DFT results

compound	case	functional	remark	result
indium phosphide (InP)	Pt substituting for In, charge state -1, free-carrier scattering neglected	r2SCAN + T-matrix and Boltzmann transport	this method missed its lab check on dopants that give free carriers; the defect's scattering is probably a little low; rough, as its electronic state depends on the k-points	threshold defect concentration (lowering the lattice thermal conductivity at 300 K by 10%) 1.1e+18 cm⁻³; threshold defect concentration (lowering the lattice thermal conductivity at 300 K by 50%) 2.3e+19 cm⁻³
bare ruthenium(0001)	tetrakis(tert-butoxo)hafnium adsorbed on a full inhibitor layer of 3-hexyne (bound by hexyne → C6H9* + ½ H2; 3.2 per nm²), simulation cell cross-section 1.57 nm²	transition-state theory on rev-vdW-DF2//r2SCAN+rVV10	not checked against measurements; with estimated vibrations	log10 of the rate constant of molecular desorption in s⁻¹ (150 °C) 12.0
bare molybdenum(110)	reaction MoO2Cl2 → MoOCl2* + O* at a full inhibitor layer of acetic acid (bound by AcOH → C2H3O* + O* + ½ H2; 3.9 per nm²), A = 1.54 nm², P = 10 Pa	transition-state theory on r2SCAN+rVV10	not checked against measurements; its electronic state is in doubt; with estimated vibrations	Arrhenius activation energy of the reaction from the adsorbed state (400 °C) 0.14 eV; log10 of the prefactor of the reaction from the adsorbed state in s⁻¹ (400 °C) 13.2; log10 of the rate constant of the reaction from the adsorbed state in s⁻¹ (400 °C) 12.1; log10 of the reverse rate constant in s⁻¹ (400 °C) 8.0; log10 of the forward rate per site in s⁻¹, ignoring the reverse reaction (400 °C) 4.2
an isolated pair of neutral H and O atoms	lowest electronic state found, spin-unrestricted	scalar-relativistic r2SCAN	-	net number of unpaired spins (0.6 Å apart) 1; net number of unpaired spins (0.7 Å apart) 1; net number of unpaired spins (0.8 Å apart) 1
amorphous multicomponent oxide with In, Ga and Zn cations in a mole ratio of 2:1:1	O atom (bonded to 2 In and 2 Ga at 1.92 to 2.19 Å), quenched sample no. 2, free of defects	HSE06 on r2SCAN geometries	such values missed their lab check; a learned potential made the glass	quadrupole coupling C_Q of ¹⁷O -2.54 MHz
defect complex of an oxygen vacancy and an added hydrogen atom near the a-Al2O3/a-In3GaZn2O8 heterointerface	d_int = 0.6 Å (in a-In3GaZn2O8, from interface #2)	DFT-HSE06	one site in one model; a lower structure may be missing; the passivant doesn't stay bonded at the defect; not checked against measurements	binding energy (positive if bound) relative to a free H atom (Fermi level at the VBM of amorphous In3GaZn2O8) 4.77 eV; binding energy (positive if bound) relative to a free H atom (Fermi level at mid-gap of amorphous In3GaZn2O8) 3.64 eV
rearranged form of amorphous SiO2 with OH, after replacing 1.4 OH per nm² by F	reaction OH(surface) + 1/2 F2(g) → F(surface) + 1/2 O2(g) + 1/2 H2(g), 1.45 nm² cell	HSE06//r2SCAN+rVV10	not checked against measurements; one patch of a glass that a learned potential made	mean reaction energy (from zero up to this coverage) -0.67 eV
(132) twin boundary in C54 TiSi2	axes chosen with a < b < c	DFT-r2SCAN	-	shortest Si-Si distance 2.44 Å; shortest Si-Ti distance 2.47 Å; shortest Ti-Ti distance 3.09 Å
MgZn2-type Cu2Cd	single-crystalline, (0001) top surface, in-plane current with I ⟂ [11-20], specularity parameter p = 0 at all surfaces	r2SCAN + a Boltzmann size-effect model	not checked against measurements; its bulk resistivity comes from a calculation that missed its lab check	thin-film resistivity at 295 K (5 nm thick) 11.7 μΩ cm; thin-film resistivity at 295 K (10 nm thick) 9.15 μΩ cm; thin-film resistivity at 295 K (20 nm thick) 7.74 μΩ cm
SiH2OC(CH3)(CHC(CH3)(O))* → acac* + SiH2* on Ir(211)	acac: acetylacetonate	rev-vdW-DF2	the saddle has no imaginary mode on a rigid slab; the barrier may be too low, as DFT didn't follow the whole path	O-Si distance in the transition state (breaking bond) 2.29 Å; net Bader charge on the adsorbate in the transition state 0.24 e; zero-point correction to the forward barrier -0.05 eV
clean (111) surface of copper	surface Cu atom (bonded to 9 Cu, and to Cl of the adsorbate; 0.1 Å above the adsorbate-free surface's top heavy atom; one of 2 alike) beside intact adsorbed MoO2Cl2, surface coverage 1.14 nm⁻²	r2SCAN+rVV10	partly dissociated, with a bond stretched by over 18%; at best metastable, as a reacted form is lower	shortest bond length Cu-Cu 2.47 Å; longest bond length Cu-Cu 2.59 Å; bond length Cu-Cl (to the adsorbate) 2.41 Å
SiCl2SiCl3 adsorbate on the Si termination of hexagonal MoSi2(10-11)	-	rev-vdW-DF2	this method missed its lab check	formation energy (against HCl(g), SiH4(g) and H2(g)) -4.91 eV
polar orthorhombic (Pca21) ZrO2 with Sm on 6.25% of the cation sites and compensating vacancies on 1.56% of the O sites	stress-free, one quasi-random Zr30Sm2O63 cell, uniform polarization reversal with the polar and spacer layers swapping roles	r2SCAN+rVV10	4f levels left out	volume per cation site (at the transition state) 34.40 Å³; theoretical band gap (at the transition state) 4.0 eV
the gas-phase reaction GaBr2 → GaBr + Br	-	a collision-limit estimate on ωB97M(2)//PBE0-D3(BJ)	not checked against measurements	log10 of an upper bound on the high-pressure rate constant in s⁻¹ (200 °C) -0.9; log10 of an upper bound on the high-pressure rate constant in s⁻¹ (300 °C) 1.9; log10 of an upper bound on the high-pressure rate constant in s⁻¹ (400 °C) 3.8
rutile modification of TiO2	(101) film strained by 50% of its lattice mismatch with MoO2, P1 phase	r2SCAN+rVV10	not checked against measurements; its symmetry isn't settled	share of O in the valence band edge 0.95; share of Ti in the valence band edge 0.05; share of Ti in the conduction band edge 0.96
SiMe2(NMe2)2 adsorbed on hydroxylated α-Al2O3(0001), with 15.3 bridging OH per nm²	coverage 0.73 per nm², intact	r2SCAN+rVV10	-	deformation energy of the surface 0.05 eV; deformation energy of the adsorbate 0.29 eV; interaction energy of the deformed adsorbate and surface -1.17 eV; nonlocal dispersion term of the adsorption energy -0.57 eV
the gas-phase silylation Ru(CH3)Cp(CO)2 + SiH4 → Ru(SiH3)(CH3)(CO)2 + CpH	-	ωB97M-V//ωB97X-D3(BJ)	not checked against measurements	reaction enthalpy at 298 K 184.0 kJ/mol; Gibbs energy of reaction at 100 °C and 1 bar 160.7 kJ/mol; Gibbs energy of reaction at 200 °C and 1 bar 154.4 kJ/mol; Gibbs energy of reaction at 300 °C and 1 bar 148.0 kJ/mol; Gibbs energy of reaction at 400 °C and 1 bar 141.6 kJ/mol
pair of neutral Li and Lu atoms in vacuum	lowest state found, positive when the dipole vector (− to +) points toward Lu	scalar-relativistic r2SCAN	-	dipole moment (0.125 Å apart) -0.34 D; dipole moment (0.15 Å apart) 0.23 D; dipole moment (0.2 Å apart) 0.15 D; dipole moment (0.25 Å apart) 0.19 D; dipole moment (0.3 Å apart) 0.29 D; dipole moment (0.35 Å apart) 0.40 D
surface reaction SiHCl3_ads → SiCl3_ads + H_ads on single-crystal W(110)	-	rev-vdW-DF2	it probably has a faster way to split; the saddle is mainly another motion than the bond's breaking	Si-H distance in the transition state (breaking bond) 1.48 Å; magnitude of the transition state's imaginary frequency (rigid slab) 29 cm-1; net Bader charge on the adsorbate in the transition state -0.08 e; zero-point correction to the forward barrier 0.00 eV
hydroxylated m-HfO2(-111) with terminal and bridging OH coverages of 2.3 and 2.3 nm⁻²	C atom (in C5H13O2Si; bonded to 3 H and O; one of 2 alike) of the adsorbed product of the step O-H* + Si(nPr)(OMe)3 → O-Si(nPr)(OMe)2* + MeOH, surface coverage 0.76 nm⁻²	r2SCAN ΔSCF on r2SCAN+rVV10 geometries	not checked against measurements; the product may have lower forms	core-level C 1s binding-energy shift (relative to C bonded to 3 H and O in gaseous Si(nPr)(OMe)3) -1.01 eV; initial-state part of the C 1s shift (relative to C bonded to 3 H and O in gaseous Si(nPr)(OMe)3) 0.24 eV; final-state (screening) part of the C 1s shift (relative to C bonded to 3 H and O in gaseous Si(nPr)(OMe)3) -1.25 eV
gaseous AlH2	name: aluminium dihydride	ωB97M-V//ωB97X-D3(BJ)	-	adiabatic ionization energy 6.96 eV
polar Pca2₁ phase of HfO2 with 6.25 cat.% Sc and 6.25 cat.% Nb	zero stress, single Hf28Sc2Nb2O64 SQS, single domain, axis 1 ∥ long axis, axis 3 ∥ P (fluorite reference)	r2SCAN+rVV10	not checked against measurements	piezoelectric constant d33 -1.9 pm/V; piezoelectric constant d31 -3.1 pm/V; piezoelectric constant d32 -1.9 pm/V; piezoelectric constant d15 -2.8 pm/V; piezoelectric constant d24 6.9 pm/V; piezoelectric constant d33,f of a clamped film (along c) -3.46 pm/V
amorphous In-Ga-Zn oxide (In:Ga:Zn = 10:1:1)	In atom (neighbours O at 2.06, 2.08, 2.12 and 2.25 Å; H at 1.81 Å; nearest metal In at 3.14 Å; 1.81 Å from the defect) at an O vacancy holding one H (charge -1; as H on metal; the missing O was bonded to 4 In; nearest metals In at 2.2 Å, In at 2.2 Å, In at 2.2 Å, In at 2.3 Å and In at 3.6 Å)	HSE06 on r2SCAN geometries	such values missed their lab check, which had only other elements; a learned potential made the glass; it may ionize in a larger cell; metals trap two of the electrons, and in HSE06 such forms are almost never as stable as charge +1; the sign means little, as η is near 1	quadrupole coupling C_Q of ¹¹⁵In -122 MHz; field-gradient asymmetry η 0.98
amorphous multicomponent oxide with In, Ga and Zn cations in a mole ratio of 2:1:2	O atom (bonded to 3 In and 1 Zn; 3.95 Å from the defect) at interstitial H (charge -1; as a hydroxyl; nearest metals Zn at 2.3 Å, In at 2.5 Å, Zn at 2.5 Å, In at 2.6 Å and Ga at 2.7 Å)	DFT-r2SCAN	such values missed their lab check; a learned potential made the glass; it may ionize in a larger cell; metals trap two of the electrons, and in HSE06 such forms are almost never as stable as charge +1; includes a lasting rearrangement of the glass	quadrupole coupling C_Q of ¹⁷O -1.83 MHz; field-gradient asymmetry η 0.60